| Compound | System | Functional | Result |
|---|---|---|---|
| (110) face of germanium with one hydrogen atom bonded to each outermost atom | recoil ejection of H from the surface, one trajectory with 3.397 eV imparted along the outward normal to the topmost atom, H, held to the surface by 1 H-Ge bond, 1.36 nm² surface cell at 0 K | r²SCAN molecular dynamics | rise of the H (at 2.21 fs) 0.53 Å; rise of the H (at 4.99 fs) 1.05 Å; rise of the H (at 8.91 fs) 1.55 Å; rise of the H (at 14.12 fs) 2.01 Å |
| bare buckled-dimer Si(100)-p(2×2) + H (1.7 nm⁻²) | recoil ejection of H from the surface, one trajectory with 3.689 eV imparted along the outward normal to the topmost atom, H, held to the surface by 1 H-Si bond, 1.18 nm² surface cell at 0 K | r²SCAN molecular dynamics | rise of the H (at 2.14 fs) 0.53 Å; rise of the H (at 4.95 fs) 1.05 Å; rise of the H (at 9.16 fs) 1.56 Å; rise of the H (at 15.16 fs) 2.06 Å |
| β-Si$_{3}$N$_{4}$ (0001) with surface densities of 6.0 Si–H and 6.0 NH per square nanometre | recoil ejection of H from the surface, individual trajectory of hydrogen recoiling perpendicularly outward from 0.37 Å below the slab's highest atom, initial kinetic energy 5.23 eV, 1 H–N bond to the surface, 0 K, 1.50 nm² cell | r²SCAN molecular dynamics | rise of the H (at 1.84 fs) 0.53 Å; rise of the H (at 4.6 fs) 1.03 Å; rise of the H (at 10.62 fs) 1.54 Å; rise of the H (at 18.39 fs) 2.05 Å; rise of the H (at 26.32 fs) 2.56 Å; rise of the H (at 34.43 fs) 3.06 Å |